DFT results

We ran PBEsol on Ti3Mn3C (space group Fd-3m) and found that its mean atomic volume is 12.1 Å³/atom.